ScSi [#63], 0.2 at.% excess Si; r2SCAN + transition-state theory with r2SCAN vibrations (remark: this method missed its lab check on diffusion in compounds; a lower path may exist); local Arrhenius slope −k_B ∂ln D/∂(1/T) at 300 °C for net-transport, non-tracer D of Sc along c 2.13 eV; lg D of Sc parallel to c at 100 °C, mass-transport diffusivity rather than tracer diffusivity, D in cm² s⁻¹ -34.3; lg D of Sc parallel to c at 300 °C, mass-transport diffusivity rather than tracer diffusivity, D in cm² s⁻¹ -24.2; lg D of Sc parallel to c at 400 °C, mass-transport diffusivity rather than tracer diffusivity, D in cm² s⁻¹ -21.4; D_0 of Sc for net transport (not tracer), ∥ c 3e-06 cm²/s; activation volume ΔV* of the net-transport diffusion coefficient of Sc along c (not the tracer coefficient) 1.29 atomic volumes